DFT results

crystal; space group; functional; density [g/cm³]; energy above competing phases [meV/atom]; cohesive energy [eV/atom]
CaCdO2; Pnma; r²SCAN; 5.62; 99; 4.35